compound  symmetry  system  theory  remark  result
tetragonal Ga$_2$MgCoSr  P4/mmm, tetragonal  -  MACE-MPA-0 (machine-learned potential)  -  C$_{44}$ 15.61 GPa; ν$_H$ 0.252; v$_L$ (polycrystal) 4.508 km s⁻¹; aggregate shear-wave velocity V$_S$ 2.596 km s⁻¹; θ$_D$^el 309.7 K
CdHg3Zn4S8  P3m1  -  Stillinger-Weber (force field)  -  C$_{44}$ 24.35 GPa; ν$_H$ 0.339; v$_L$ (polycrystal) 4.645 km s⁻¹; aggregate shear-wave velocity V$_S$ 2.291 km s⁻¹; θ$_D$^el 272.1 K
tetragonal Lu$_2$PrMg$_5$  I4/mmm, tetragonal  -  PET-OMat-S (machine-learned potential)  -  C$_{44}$ 34.87 GPa; ν$_H$ 0.273; v$_L$ (polycrystal) 3.700 km s⁻¹; aggregate shear-wave velocity V$_S$ 2.068 km s⁻¹; θ$_D$^el 231.2 K
trigonal Cu$_2$BiLaO$_4$  P$\bar{3}$m1, trigonal  in the unit cell of LaYCu$_2$O$_4$  SevenNet-l3i5 (machine-learned potential)  -  C$_{44}$ 1.83 GPa; ν$_H$ 0.448
tetragonal Ni$_4$Ag$_5$  I4/mmm, tetragonal  -  PET-OMat-S (machine-learned potential)  -  C$_{44}$ 51.78 GPa; ν$_H$ 0.361; v$_L$ (polycrystal) 4.042 km s⁻¹; aggregate shear-wave velocity V$_S$ 1.885 km s⁻¹; θ$_D$^el 258.4 K
tetragonal Pd$_9$MnV$_2$  P4/mmm, tetragonal  -  PET-OMat-S (machine-learned potential)  -  C$_{44}$ 98.63 GPa; ν$_H$ 0.298; v$_L$ (polycrystal) 5.006 km s⁻¹; aggregate shear-wave velocity V$_S$ 2.685 km s⁻¹; θ$_D$^el 363.2 K
tetragonal Co$_3$SiTe$_4$  I$\bar{4}$2m, tetragonal  -  PET-OMat-S (machine-learned potential)  -  C$_{44}$ 22.17 GPa; ν$_H$ 0.188; v$_L$ (polycrystal) 2.768 km s⁻¹; aggregate shear-wave velocity V$_S$ 1.716 km s⁻¹; θ$_D$^el 192.4 K
rhombohedral In$_4$Ni$_2$Pt  R$\bar{3}$m, rhombohedral  -  SevenNet-l3i5 (machine-learned potential)  -  C$_{44}$ 34.68 GPa; ν$_H$ 0.398; v$_L$ (polycrystal) 3.615 km s⁻¹; aggregate shear-wave velocity V$_S$ 1.488 km s⁻¹; θ$_D$^el 186.0 K
tetragonal Ni$_2$Mo$_3$W$_3$  P4mm, tetragonal  -  EAM (force field)  -  C$_{44}$ 71.91 GPa; ν$_H$ 0.364
RuCu4Ag4  I4/mmm  -  PET-OMat-S (machine-learned potential)  -  C$_{44}$ 54.41 GPa; ν$_H$ 0.369; v$_L$ (polycrystal) 4.160 km s⁻¹; aggregate shear-wave velocity V$_S$ 1.895 km s⁻¹; θ$_D$^el 258.9 K
Sn2Ge3  R3m  -  PET-OMat-S (machine-learned potential)  -  C$_{44}$ 25.89 GPa; ν$_H$ 0.239; Vickers hardness predicted by an empirical model 4.408 GPa; v$_L$ (polycrystal) 4.027 km s⁻¹; aggregate shear-wave velocity V$_S$ 2.359 km s⁻¹; θ$_D$^el 254.0 K
PdHgF6  R-3  -  SevenNet-l3i5+D3(BJ) (machine-learned potential)  -  C$_{44}$ 17.16 GPa; ν$_H$ 0.352; v$_L$ (polycrystal) 2.809 km s⁻¹; aggregate shear-wave velocity V$_S$ 1.342 km s⁻¹; θ$_D$^el 185.1 K
Mg3Hg3Se5Te  P3m1  on the lattice of Cd3Hg3Se5Te  SG4  -  C$_{44}$ 12.28 GPa; ν$_H$ 0.341; v$_L$ (polycrystal) 3.213 km s⁻¹; aggregate shear-wave velocity V$_S$ 1.580 km s⁻¹; θ$_D$^el 170.8 K
Sn5SSe4  I4/m  -  PET-OMat-S (machine-learned potential)  -  C$_{44}$ 11.49 GPa; ν$_H$ 0.300; v$_L$ (polycrystal) 3.701 km s⁻¹; aggregate shear-wave velocity V$_S$ 1.977 km s⁻¹; θ$_D$^el 218.6 K
tetragonal CuIr$_8$  I4/mmm, tetragonal  -  PET-OMat-S (machine-learned potential)  -  C$_{44}$ 185.0 GPa; ν$_H$ 0.276; v$_L$ (polycrystal) 4.980 km s⁻¹; aggregate shear-wave velocity V$_S$ 2.771 km s⁻¹; θ$_D$^el 378.3 K
tetragonal ZrSr$_2$O$_2$Se$_2$  I4/mmm, tetragonal  -  SevenNet-0 (machine-learned potential)  -  C$_{44}$ 15.37 GPa; ν$_H$ 0.288; v$_L$ (polycrystal) 4.601 km s⁻¹; aggregate shear-wave velocity V$_S$ 2.510 km s⁻¹; θ$_D$^el 302.5 K
tetragonal Al$_4$Fe$_3$  I4/mmm, tetragonal  -  SevenNet-l3i5 (machine-learned potential)  doubtful: the cell is unstable against strain in DFT  C$_{44}$ 36.07 GPa; ν$_H$ 0.358; v$_L$ (polycrystal) 6.037 km s⁻¹; aggregate shear-wave velocity V$_S$ 2.837 km s⁻¹; θ$_D$^el 408.2 K
Fe3Co3Pt2  P4mm  -  EAM (force field)  doubtful: it relaxed to a cell whose proportions differ from the given one's by over 8%  C$_{44}$ 109.9 GPa; ν$_H$ 0.371; v$_L$ (polycrystal) 4.714 km s⁻¹; aggregate shear-wave velocity V$_S$ 2.132 km s⁻¹; θ$_D$^el 313.7 K
cubic V$_3$MgN  Pm$\bar{3}$m, cubic  in the unit cell of MgTi$_3$N  DFT-PBEsol  -  C$_{44}$ 47.45 GPa; largest local magnetic moment (spin contribution) 0.544 Bohr magnetons; ν$_H$ 0.362; v$_L$ (polycrystal) 5.557 km s⁻¹; aggregate shear-wave velocity V$_S$ 2.584 km s⁻¹; θ$_D$^el 356.8 K
tetragonal BiIn$_2$Ni$_5$  I4/mmm, tetragonal  -  PET-OMat-S (machine-learned potential)  -  C$_{44}$ 60.39 GPa; ν$_H$ 0.382
rhombohedral GaIn$_3$TeSe$_3$  R3m, rhombohedral  -  PET-OMat-S+D3(BJ) (machine-learned potential)  -  C$_{44}$ 10.11 GPa; ν$_H$ 0.267
rhombohedral Mg$_4$Hg$_3$S$_3$Te$_4$  R3m, rhombohedral  -  PET-OMat-S (machine-learned potential)  -  C$_{44}$ 11.73 GPa; ν$_H$ 0.346; v$_L$ (polycrystal) 3.346 km s⁻¹; aggregate shear-wave velocity V$_S$ 1.625 km s⁻¹; θ$_D$^el 173.9 K
Bi3InS2Te4  R3m  -  PET-OMat-S+D3(BJ) (machine-learned potential)  -  C$_{44}$ 18.04 GPa; ν$_H$ 0.310
tetragonal Li$_2$Au$_2$La  I4/mmm, tetragonal  -  MACE-MPA-0 (machine-learned potential)  -  C$_{44}$ 16.59 GPa; ν$_H$ 0.338; v$_L$ (polycrystal) 2.839 km s⁻¹; aggregate shear-wave velocity V$_S$ 1.405 km s⁻¹; θ$_D$^el 168.9 K